Computed values

gaseous CuCl(OH2), name: aquachlorocopper
functional: CCSD(T)//ωB97X-D3(BJ)
remark: not checked against measurements; an electronic state is unsure
vertical IP: 9.55 eV